The etch step (*O)3SiCl + HF(g) + NH3(g) → (*O)2SiClF + *OH + NH3(g) (HF breaking the Si-O back bond, with NH3 as the proton's relay) on α-cristobalite SiO2(101) surface with a coverage of 4.9 Cl/nm² (1.63 nm² cell) was studied in rev-vdW-DF2//r²SCAN+rVV10 (remark: not checked against measurements), where its coadsorption energy E_coads of both reactant molecules (negative = bound) equals -0.94 eV, its net energy change from isolated reactants to isolated products equals 0.20 eV, its E(separated products) − E(separated reactants) at the best site found equals -0.28 eV and its ΔE_rxn from isolated reactants to adsorbed products (before desorption) equals -0.43 eV.